crystal; theory; remark; reaction enthalpy at 298 K [eV]
the reaction Mo(N(CH3)2)4(g) + 4 O2(g) → Mo(s) + 8 CO(g) + 12 H2(g) + 2 N2(g); ωB97M(2) with measured sublimation enthalpies; the same calculation in ωB97M-V missed its lab check; -9.68